monoclinic ordered WSe0.5Te1.5 in C2/m, #12, atomically thin sheet, 1L nanosheet by HSE06@PBE -> calculated smallest direct gap 1.730 eV
monoclinic Mn2Fe3 in C2/m, #12 by DFT-PBEsol -> shortest distance between two atoms 2.379 Å